Simulation summary

Calculations on Cl atom loss from gaseous SiHFCl to form SiHF with r2SCAN-D4//ωB97X-D3(BJ) (remark: not checked against measurements) yield a BDE(0 K) of 3.75 eV.
With PBE0-D3(BJ)//ωB97X-D3(BJ), we obtain for Br atom loss from gaseous MoCl<sub>3</sub>Br<sub>2</sub> to form MoCl<sub>3</sub>Br (remark: not checked against measurements) a BDE(0 K) of 1.27 eV.
Calculations on the gas-phase dissociation GeH2(OH2) → GeH(OH2) + H with CCSD(T)//ωB97X-D3(BJ) (remark: not checked against measurements) yield a BDE(0 K) of 3.00 eV.
Calculations on the gas-phase dissociation WH2 → WH + H with r2SCAN-D4//ωB97X-D3(BJ) (remark: not checked against measurements) yield a BDE(0 K) of 2.84 eV.
With PBE0-D3(BJ)//ωB97X-D3(BJ), we obtain for the gas-phase dissociation W(PH3) → W + PH3 (remark: not checked against measurements; includes a large, rough spin-orbit shift; a ground state's spin is unsure; the neutral has a lower form) a BDE(0 K) of 0.68 eV.
With B2GP-PLYP-D3(BJ)//ωB97X-D3(BJ), we obtain for the gas-phase dissociation ZnHEt → ZnEt + H (remark: not checked against measurements) a BDE(0 K) of 3.21 eV.
With CCSD(T)//ωB97X-D3(BJ), we obtain for Cl atom loss from gaseous CrOCl<sub>2</sub> to form CrOCl (remark: not checked against measurements; some of this molecule's thresholds have a large triples correction) a BDE(0 K) of 3.74 eV.
With ωB97M-V//ωB97X-D3(BJ), we obtain for the gas-phase dissociation NiO2 → NiO + O (remark: not checked against measurements; a ground state's spin is unsure) a BDE(0 K) of 3.00 eV.
With PBE0-D3(BJ)//ωB97X-D3(BJ), we obtain for the Mo + F dissociation channel of the isolated MoF molecule (remark: not checked against measurements) a BDE(0 K) of 4.67 eV.
With CCSD(T)//ωB97X-D3(BJ), we obtain for the gas-phase dissociation TaCl3Br → TaCl3 + Br (remark: not checked against measurements; a ground state's spin is unsure) a BDE(0 K) of 3.60 eV.
Calculations on the gas-phase dissociation Pt(MeCp) → Pt + MeCp with ωB97M-V//ωB97X-D3(BJ) (remark: not checked against measurements; a ground state's spin is unsure) yield a BDE(0 K) of 2.34 eV.
Calculations on the gas-phase dissociation Hf(OMe)3 → Hf(OMe)2 + OCH3 with B2GP-PLYP-D3(BJ)//ωB97X-D3(BJ) (remark: not checked against measurements) yield a BDE(0 K) of 4.88 eV.
Calculations on the gas-phase dissociation SiF3(OSiMe3) → SiF2(OSiMe3) + F with ωB97M-V//ωB97X-D3(BJ) (remark: not checked against measurements) yield a BDE(0 K) of 7.09 eV.
With r2SCAN-D4//ωB97X-D3(BJ), we obtain for the gas-phase dissociation Co(CO)(NO)(SMe2) → Co(NO)(SMe2) + CO (remark: not checked against measurements) a BDE(0 K) of 2.18 eV.
Calculations on MnO(OH) → MnO + OH (gas phase) with PBE0-D3(BJ)//ωB97X-D3(BJ) (remark: not checked against measurements) yield a BDE(0 K) of 3.55 eV.
With PBE0-D3(BJ)//ωB97X-D3(BJ), we obtain for the gas-phase dissociation GaH2Me → GaH2 + CH3 (remark: not checked against measurements) a BDE(0 K) of 3.13 eV.
Calculations on the gas-phase dissociation SnBr2I → SnBrI + Br with ωB97M-V//ωB97X-D3(BJ) (remark: not checked against measurements) yield a BDE(0 K) of 1.47 eV.
Calculations on the gas-phase dissociation Ru(EtCp)(dmpd) → Ru(EtCp) + dmpd (dmpd: 2,4-dimethylpentadienyl) with r2SCAN-D4//ωB97X-D3(BJ) (remark: not checked against measurements) yield a BDE(0 K) of 5.10 eV.
With CCSD(T)//ωB97X-D3(BJ), we obtain for the gas-phase dissociation GeCl(OMe) → Ge(OMe) + Cl (remark: not checked against measurements) a BDE(0 K) of 4.27 eV.
With CCSD(T)//ωB97X-D3(BJ), we obtain for the gas-phase dissociation GeMeI3 → GeI3 + CH3 (remark: not checked against measurements) a BDE(0 K) of 3.01 eV.
Calculations on F atom loss from gaseous PF<sub>2</sub> to form PF with r2SCAN-D4//ωB97X-D3(BJ) (remark: not checked against measurements) yield a BDE(0 K) of 5.11 eV.
Calculations on the gas-phase dissociation Pt(CO)2(NCMe) → Pt(CO)2 + MeCN (NCMe: acetonitrile) with r2SCAN-D4//ωB97X-D3(BJ) (remark: not checked against measurements) yield a BDE(0 K) of 0.54 eV.
With ωB97M-V//ωB97X-D3(BJ), we obtain for the gas-phase dissociation SnEt2Cl2 → SnEtCl2 + C2H5 (remark: not checked against measurements) a BDE(0 K) of 2.70 eV.
Calculations on Sn(NH<sub>2</sub>)<sub>2</sub> → Sn(NH<sub>2</sub>) + NH<sub>2</sub> (gas phase) with CCSD(T)//ωB97X-D3(BJ) (remark: not checked against measurements) yield a BDE(0 K) of 3.23 eV.